We ran r²SCAN on a neutral N-site vacancy in Zr3FeN in Cmcm (N-rich conditions) and found that its defect formation enthalpy ΔHf is 4.17 eV.

When a neutral Ag vacancy in AgCuZnGeTe4 in I-4 (Ag-rich) is calculated with r2SCAN+rVV10, the defect formation enthalpy ΔHf is 0.22 eV.